Calculations on TaTi2Ni3Al18 (C2) with DFT-HSE06 yield a volume of 15 Å³ per atom. Calculations on a substitutional tantalum impurity at the silver site in chalcopyrite AgInS2 (on 1 of 10 sublattice sites) with AM05 (remark: doubtful: it includes the strain energy of another functional's geometry) yield a substitution energy of 2.2 eV. With HSE12s, we obtain for Mn substituting for Fe in BaFe2Al9 (P6/mmm) (16.7% Mn) a density of states within about 0.4 eV of the Fermi level of 0.303 states/eV per atom, a spin polarisation near the Fermi level of -33.25 %, a net spin moment of the cell of 8.974 μB and a largest spin moment on one atom of 3.413 μB. With DFT-r2SCAN, we obtain for a neutral lanthanum monovacancy (next to 6 Te) in La4PoTe3 (Pm-3m) (calculated in a cell of 32 atoms) a density of states within about 0.4 eV of the Fermi level of 0.654 states/eV per atom. Calculations on the (001) surface of theta-CuGa2 (P4/mmm) (5.8 Å film) with DFT-r2SCAN yield a work function of 4.5 eV. Calculations on In2SnBr2I2 (C2/m) with PET-OMat-S (machine-learned potential) yield a formation energy of -0.7 eV per atom. With DFT-PBEsol, we obtain for an InGa2Al2Sb5(010) slab (Cm) (4.4 Å thick film) a surface energy of 0.5 J/m². With AM05, we obtain for Pu2RuOsB8 (Amm2) (remark: not the ground state) a magnetic moment of 0.7 μB per atom. With DFT-r2SCAN, we obtain for Mo4Al3 (I4/mmm) a density of states within about 0.4 eV of the Fermi level of 0.495 states/eV per atom. Calculations on the (100) surface of CaPt2GaSi (P4/nmm) (6.2 Å film) with DFT-HSE06 (remark: doubtful: it includes the strain energy of another functional's geometry) yield a surface energy of 1.0 J/m². With DFT-HSE06, we obtain for La2Y2Zr3O12 (R-3) a lattice constant a of 5.717 Å and a lattice constant c of 27.11 Å. With DFT-r2SCAN, we obtain for Ca2MgAu (P4/mmm) a mean Fermi velocity of 5.283 10⁵ m/s.